Computed values

r2SCAN run on MgCdZn6O8 (Pm, No. 6), N replacing O (site 5 of 8), 1 in every 16 substituted finished: lattice constant a = 5.678 Å, lattice constant b = 3.263 Å, lattice constant c = 10.62 Å, mean distance from the doped site to its 4 nearest neighbours = 1.984 Å, change in volume per atom = -0.035 %
r2SCAN run on Cr23C6 (Fm-3m), Ca substituting for Cr (12-fold site), 1 in 23 (remark: doubtful) finished: substitution energy = 2.52 eV
PBEsol run on Ti5Pt3 (Cmmm, No. 65) finished: density of states within about 0.4 eV of the Fermi level = 1.272 states/eV per atom
r2SCAN run on VIr8 (I4/mmm, No. 139), (1 0 0) slab, t_film = 8.1 Å finished: surface energy = 3.21 J/m2
r²SCAN+rVV10 run on herzenbergite (stannous sulfide), Mo replacing Sn, 1 in every 16 substituted (remark: doubtful: the moment doesn't fit the electron count, so bands are partly filled on this k-mesh) finished: net spin moment of the cell = 3.667 μB, largest spin moment on one atom = 2.399 μB
HSE06 run on CaMg3Al8 (P3m1, No. 156), neutral Al monovacancy (site 4 of 4), supercell of 36 atoms finished: density of states within about 0.4 eV of the Fermi level = 0.388 states/eV per atom
r²SCAN+SOC run on CsAlH2 (Cmcm), (100) surface, 8.9 Å film finished: calculated band gap = 0.33 eV
SOGGA11 run on Sr2RuPt3Ge4 (P-4m2), Au substituting for Pt (4-fold site), 1 in 9 finished: substitution energy = 1.04 eV